Simulation summary

V2MoO8, sheet | HSE06 | calculated largest gap near E_F: 2.488 eV | calculated highest occupied to lowest unoccupied eigenvalue gap: 2.488 eV
CdAl₂SO₃ (space group R-3m) | HSE06 | calculated largest gap near E_F: 2.977 eV | calculated highest occupied to lowest unoccupied eigenvalue gap: 2.977 eV
HfSiC2 (space group R3m), Bi substituting for Hf, under +2.25% of biaxial strain in the (0001) plane (on the ordered crystal's own axes), 1 in 7 | HSE06 (remark: doubtful: the moment doesn't fit the electron count, so bands are partly filled on this k-mesh) | calculated largest gap near E_F: 1.805 eV | calculated highest occupied to lowest unoccupied eigenvalue gap: 0.000 eV | total spin moment m_s of the cell: 0.750 Bohr magnetons | maximum local spin moment: 0.057 Bohr magnetons
ordered Hf₀.₇₅Zr₀.₂₅O₂ (space group Pmm2), point defect N_O (site 2 of 6), 12.5% N-doped | vdW-DF (remark: doubtful: the moment doesn't fit the electron count, so bands are partly filled on this k-mesh) | calculated largest gap near E_F: 2.912 eV | calculated highest occupied to lowest unoccupied eigenvalue gap: 0.000 eV
Zn₃Al₂SnO₈ (space group Cm) | AM05+U | calculated largest gap near E_F: 2.436 eV | calculated highest occupied to lowest unoccupied eigenvalue gap: 2.436 eV
MgGa₂O₄ (space group R3m), neutral point defect V_O (site 2 of 4), 28 atoms per supercell | HSE06@PBE | calculated largest gap near E_F: 2.215 eV | calculated highest occupied to lowest unoccupied eigenvalue gap: 2.215 eV
Na₄FeO₄ (space group P-1) | r2SCAN | calculated largest gap near E_F: 0.857 eV | calculated highest occupied to lowest unoccupied eigenvalue gap: 0.857 eV
InGa₃Al₂N₆ (space group Cm), neutral point defect V_Al (site 1 of 2), 36 atoms per supercell | WC | calculated largest gap near E_F: 0.986 eV | calculated highest occupied to lowest unoccupied eigenvalue gap: 0.083 eV